Calculated properties

AcBr<sub>6</sub>Y in P-6, No. 174 by r²SCAN+rVV10 => net spin moment 0.00 μ_B/atom
CoNbP in Pnma, No. 62 by GGA-PBEsol => net spin moment 0.00 μ_B/atom